intermetallic Y₂RhGa₈ [P4/mmm], (001) slab
functional: RPBE
remark: on the YGa side of (001), next to Ga and Y
barrier to splitting adsorbed N2 in RPBE: 2.12 eV
barrier to splitting gaseous N2 in RPBE: 1.89 eV
energy of N2's fragments side by side in RPBE: 1.09 eV
transition-state energy for splitting N2 in RPBE: 1.89 eV

zirconium tin nitride Zr₃SnN₂ [P6₃/mmc], (10-10) slab
functional: RPBE
remark: on (10−10), next to Sn and Zr
barrier to splitting adsorbed N2 in RPBE: 1.92 eV
barrier to splitting gaseous N2 in RPBE: 1.35 eV
transition-state energy for splitting N2 in RPBE: 1.353 eV

intermetallic MgTi₃Ni₄ [R-3m], (0001) slab
functional: RPBE
remark: on the Ni side of (0001), next to Ni and Ti
barrier to splitting adsorbed N2 in RPBE: 0.11 eV
energy of N2's fragments side by side in RPBE: -2.86 eV

Sc3Fe7B2 [R-3m], (0001) surface
functional: RPBE
remark: on (0001), next to Fe and Sc
barrier to splitting adsorbed N2 in RPBE: 0.67 eV

calcium manganese carbide CaMnC [P4/nmm], (001) slab
functional: RPBE
remark: on (001), next to C, Ca and Mn
barrier to splitting adsorbed N2 in RPBE: 1.70 eV
barrier to splitting gaseous N2 in RPBE: 1.20 eV
transition-state energy for splitting N2 in RPBE: 1.202 eV

ytterbium iridium antimonide YbIrSb [Pnma], (210) slab
functional: RPBE
remark: on (210), next to Ir and Yb
barrier to splitting adsorbed N2 in RPBE: 2.36 eV
barrier to splitting gaseous N2 in RPBE: 2.02 eV
transition-state energy for splitting N2 in RPBE: 2.023 eV

Zr2InN [P63/mmc], (0001) surface
functional: RPBE
remark: on the Zr side of (0001), next to Zr
barrier to splitting adsorbed N2 in RPBE: 0.68 eV
energy of N2's fragments side by side in RPBE: -4.64 eV

η-Ni₃Ti, (0001) slab
functional: RPBE
remark: on the second side of (0001), next to Ni and Ti
barrier to splitting adsorbed N2 in RPBE: 1.45 eV
barrier to splitting gaseous N2 in RPBE: 1.22 eV
energy of N2's fragments side by side in RPBE: 0.92 eV
transition-state energy for splitting N2 in RPBE: 1.218 eV

intermetallic Ca₂Rh₃Zn [R-3m], (0001) slab
functional: RPBE
remark: on (0001), next to Ca and Rh
barrier to splitting adsorbed N2 in RPBE: 1.28 eV
barrier to splitting gaseous N2 in RPBE: 0.72 eV
energy of N2's fragments side by side in RPBE: 0.32 eV
transition-state energy for splitting N2 in RPBE: 0.722 eV

intermetallic Mn₆Co₅Ga [Cmmm], (001) slab
functional: RPBE
remark: on the Mn side of (001), next to Co and Mn
barrier to splitting adsorbed N2 in RPBE: 0.88 eV
transition-state energy for splitting N2 in RPBE: 0.70 eV
energy of N2's fragments side by side in RPBE: -2.35 eV

osmium boride OsB [P-6m2], (10-10) slab
functional: RPBE
remark: on the Os side of (10−10), next to Os
barrier to splitting adsorbed N2 in RPBE: 1.92 eV
barrier to splitting gaseous N2 in RPBE: 1.28 eV
energy of N2's fragments side by side in RPBE: 0.66 eV
transition-state energy for splitting N2 in RPBE: 1.282 eV

Na2CdSn [P63/mmc], (0001) surface
functional: RPBE
remark: on (0001), next to Cd, Na and Sn
barrier to splitting adsorbed N2 in RPBE: 4.83 eV
barrier to splitting gaseous N2 in RPBE: 4.74 eV
energy of N2's fragments side by side in RPBE: 3.26 eV
transition-state energy for splitting N2 in RPBE: 4.74 eV

MAX-phase GaV₂C, (0001) slab
functional: RPBE
remark: on the V side of (0001), nearest to V
barrier to splitting adsorbed N2 in RPBE: 0.90 eV
barrier to splitting gaseous N2 in RPBE: 0.04 eV
energy of N2's fragments side by side in RPBE: -3.26 eV
transition-state energy for splitting N2 in RPBE: -0.507 eV

manganese iron silicide MnFeSi₂ [P2₁], (100) slab
functional: RPBE
remark: on (100), next to Fe, Mn and Si
barrier to splitting adsorbed N2 in RPBE: 2.48 eV
barrier to splitting gaseous N2 in RPBE: 1.88 eV
energy of N2's fragments side by side in RPBE: 0.61 eV
transition-state energy for splitting N2 in RPBE: 1.877 eV

Ti₄C₂ON [R-3m], (01-18) slab
functional: RPBE
remark: on (01−18), next to C and Ti
barrier to splitting adsorbed N2 in RPBE: 2.02 eV
barrier to splitting gaseous N2 in RPBE: 1.79 eV
energy of N2's fragments side by side in RPBE: -0.17 eV
transition-state energy for splitting N2 in RPBE: 1.789 eV

intermetallic FeCo₅Al₄ [P4/mmm], (110) slab
functional: RPBE
remark: on (110), next to Co and Fe
barrier to splitting adsorbed N2 in RPBE: 2.13 eV
barrier to splitting gaseous N2 in RPBE: 1.62 eV
transition-state energy for splitting N2 in RPBE: 1.618 eV